Computed values

With PBEsol, we obtain for BaIn4 in I4/mmm, tetragonal a DOS within ~0.2 eV of E_F of 0.260 states/eV per atom and a temperature of fusion (T_fus) of 952.1 K.